Compound & Space group & Method & Result \\
\hline
CuGaCr4Te8 & F-43m & r2SCAN+rVV10 & EFG tensor eigenvalue V$_{zz}$ for Cu 0.00 ×10²¹ V/m²; EFG tensor eigenvalue V$_{zz}$ for Ga 0.00 ×10²¹ V/m²; EFG tensor eigenvalue V$_{zz}$ for Cr -1.22 ×10²¹ V/m²; quadrupole asymmetry parameter for chromium 0.00; abs(C$_{Q}$) for Cr 4.41 MHz; maximum chromium nuclear quadrupole resonance (NQR) frequency 2.20 MHz \\
Cs$_{2}$LiNp$_{2}$S$_{6}$ (cesium lithium neptunium sulfide) & C2/m & r2SCAN+rVV10 & EFG tensor eigenvalue V$_{zz}$ for Cs -14.0 ×10²¹ V/m²; quadrupole asymmetry parameter for cesium 0.16; abs(C$_{Q}$) for Cs 1.16 MHz; maximum cesium nuclear quadrupole resonance (NQR) frequency 0.248 MHz; EFG tensor eigenvalue V$_{zz}$ for Li 0.034 ×10²¹ V/m²; quadrupole asymmetry parameter for lithium 0.17 \\